According to HSE06 hybrid DFT, Cd on Ga's site next to Fe on Ga's site in wurtzite GaN (P63mc) (in its lowest form at each charge) (remark: not checked against measurements) has a relaxation volume ΔV_rel of the -1 charge state, Fermi energy at the valence band edge of 9.5 Å^3, a relaxation volume of the defect with charge -1, electron chemical potential at the CBM of 3.4 Å^3, a formation energy shift per percent of tensile biaxial (001) strain, q = -1, at EF = EV of -170 meV/%, a rate of change of the formation energy with uniaxial-stress tensile strain along [100], q = -1, Fermi energy at the valence band edge, lowest value over orientations of -58 meV/% and a strain coefficient of the formation energy (tension positive) for uniaxial loading along [100] with free lateral relaxation, most positive over orientations, charge -1, Fermi level at EV of -56 meV/%.

According to PBEsol ΔSCF on HSE06 geometries, a Si atom (bonded to 4 N at 1.66 to 1.86 Å; 3.1 Å from the defect's centre; 3.2 Å into the amorphous Si3N4 from the interface at the metal face (0001) of Al0.25Ga0.75N) at an N vacancy (charge +3; 5.3 Å into the amorphous Si3N4 from the interface at the N face (000-1) of Al0.25Ga0.75N) in a stack of Si3N4/Al0.25Ga0.75N (polar faces) (remark: atoms' shifts narrowly missed their lab check; one small model of the interface; includes a wider rearrangement of the stack; atoms move off their sites; the frozen core made Si's shifts 12% too large in test molecules) has a XPS binding-energy shift of Si 2p from the same atom's defect-free value of 1.21 eV, a Si 2p ΔBE, initial-state part (with defect minus without, same atom) of 1.22 eV and a final-state relaxation contribution to the Si 2p BE shift vs. the same atom with no defect of -0.01 eV.

At the TASK level, a Si vacancy with added H near the interface of HfO2/SiO2 on Si(001) (top interface SiO2/Si(001), no. 1, 3.0 Å on the Si side) (remark: one site in one model; shallow levels aren't counted) shows a stable defect charge at EF − EV = 0, with EV that of Si of 0.00 e and a q(EF = EC), Si of -1 e.

At the r2SCAN meta-GGA level, heavily cadmium-doped GaAlAs2 (P-4m2) with 12.5% gallium-site substitution (1.4×10²¹ cm⁻³) (chemically ordered alloy, periodic neutral impurities, r2SCAN lattice of the undoped host, spin-orbit coupling neglected) (remark: not checked against measurements) shows a doping-induced shift of the lowest VBM-derived level of -0.646 eV, a spectral weight of the lowest VBM-derived level of 9 %, a valence band edge shift due to doping (second split component from the bottom) of 0.172 eV and a spectral weight w of the second-lowest-lying state split from the VB edge of 89 %.

According to HSE06 on r²SCAN+rVV10 geometries, 6L MoS2 (AbA/BcB/CaC/AbA/BcB/AbA) (sites labeled bottom to top, uppercase for anions and lowercase for cations) (remark: not checked against measurements) has a layer-projected weight of the conduction band minimum (CBM) on layer 5 from the bottom of 0.00 % and a layer-projected weight of the conduction band minimum (CBM) on layer 6 from the bottom of 0.00 %.

According to r2SCAN meta-GGA, an In atom (bonded to 6 O at 2.05 to 2.36 Å) in amorphous In-Ga-Zn oxide (In:Ga:Zn = 2:3:1) (defect-free, quenched sample 7) (remark: such values missed their lab check, which had only other elements; a learned potential made the glass) has a ¹¹⁵In NQCC (C_Q) of 280 MHz and a η (EFG) of 0.86.

According to RPBE on rescaled r²SCAN geometries, cleavage on the (11-20) plane of Zn (P63/mmc) (cut between atomic planes 1.30 Å apart) (remark: not checked against measurements; may depend on the slab's thickness) has a relaxed W_sep (1×1 cell, total for the two surfaces) of 1.329 J/m^2.

According to DD-r²SCAN, F on O's site next to interstitial H in HfZrO4 (Pc) (on the O site with 1 Hf + 2 Zr neighbours at a mean 2.11 Å, net spin 1 μB at charge +1 and 0 μB at charge 0, in a metastable form at charge +1) (remark: one charge is never the lowest (negative U); such values missed their lab check) has a vertical transition energy for radiative electron capture, initial charge state +1 of 2.00 eV and a vertical electron photoionization energy of the defect in charge state 0 of 5.68 eV.

At the r²SCAN ΔSCF on r²SCAN+rVV10 geometries level, a Sb atom (in C2H7NOSb; bonded to O and N, and to O of the surface) of the adsorbed product of the step O-Sb(NMe2)2* + H2O → O-Sb(NMe2)(OH)* + HNMe2 (earlier: Sb(NMe2)3 binds at O-H and loses NMe2 as HNMe2) on α-cristobalite SiO2(101) with 4.9 Q³ silanols/nm² (0.61 nm⁻² coverage) (remark: not checked against measurements; the product may have lower forms) shows an initial-state part of the Sb 3d5/2 shift (relative to Sb bonded to 3 N in gaseous Sb(NMe2)3) of 2.09 eV.

At the CCSD(T)//ωB97X-D3(BJ) level, gaseous NbBr5 (name: niobium pentabromide) (remark: not checked against measurements) shows an IP_vert of 9.97 eV, an IE_ad (rearranged cation structure) of 9.22 eV, an EA (vertical) of 3.05 eV, an adiabatic electron affinity of 3.38 eV and an anion vertical detachment energy of 3.40 eV.

At the PBEsol on r²SCAN geometries level, amorphous W64B20N16 with one added Be atom (initial guess: largest voids, structure relaxed, mean across sites) (remark: the same calculation in r2SCAN missed its lab check; a learned potential made the glass; single hops understate the barrier to diffusion) shows an Em of the easiest single hop of 0.79 eV and a saddle-point energy of the lowest-barrier hop relative to bulk Be of 0.37 eV.

According to r2SCAN meta-GGA, an H atom (neighbours Zn at 1.70 Å (which has 4 O), Zn at 1.86 Å (4 O); nearest O at 2.69 and 2.71 Å) at an O vacancy holding one H (charge 0; as H on metal; the missing O was bonded to 1 In, 1 Ga and 2 Zn; nearest metals Zn at 2.0 Å, Zn at 2.0 Å, Ga at 2.5 Å, In at 2.6 Å and Ga at 3.3 Å) in InGaZnO4 (amorphous) (remark: not checked against measurements; a learned potential made the glass; this form is never the stable one in HSE06) has a ¹H a_iso of 8.2 MHz, a ¹H HFCC (smallest-magnitude principal component) of 7.3 MHz, a principal ¹H hyperfine coupling constant of intermediate magnitude of 7.5 MHz and a principal value of A(¹H) with the largest magnitude of 9.9 MHz.